We ran DD-PBE0 on HSE06 geometries on a niobium–gallium defect pair (Nb_{Sn}–Ga_{Sn}) in rutile SnO2 (charge +1, spin 1/2, about Cs symmetry, nucleus: Nb with 6 O at 1.86 to 2.09 Å, part of the defect, 4.81 Å from the atom with the most spin) (remark: not checked against measurements) and found that its quadrupole coupling eQVzz/h of ⁹³Nb is 49.7 MHz.